DFT results

The (110) surface of Co2ZnSi in Fm-3m was studied in r²SCAN, where its surface energy equals 1.81 J/m^2.

Within r²SCAN, the (221) face of antiperovskite InLa$_3$O in Pm$\bar{3}$m, No. 221 is found to have a surface energy of 1.04 J/m^2.

The (10$\bar{1}$0) face of K$_2$Si in R$\bar{3}$m, No. 166 was studied in r2SCAN+rVV10, where its surface energy equals 0.28 J/m^2.

The (20$\bar{1}$) face of CoS$_8$Ti$_4$ in C2/m, No. 12 was studied in r²SCAN, where its surface energy equals 0.37 J/m^2.

The (101) face of BiIn$_2$Sb in I$\bar{4}$2d, No. 122 was studied in r2SCAN+rVV10, where its surface energy equals 0.58 J/m^2.

The (10$\bar{1}$) face of Ba$_4$MgO$_{16}$Sn$_{11}$ in Pm, No. 6 was studied in r²SCAN, where its surface energy equals 0.36 J/m^2.

Within r²SCAN, the (10$\bar{1}$4) face of LiSnTe$_2$ in R$\bar{3}$m, No. 166 is found to have a surface energy of 0.24 J/m^2.

The (0001) surface of Rh3Pd2 in R-3m was studied in RPBE, where its surface energy equals 1.01 J/m^2.